{"compound": "O-vacancy defect in a-InGaZnO4 cooled at 270 K ps⁻¹", "method": "r2SCAN meta-GGA", "remark": "a learned potential made the glass; not checked against measurements", "standard deviation across samples of the long-range diffusion barrier starting from the lowest-energy site, charge +2 [eV]": 0.25}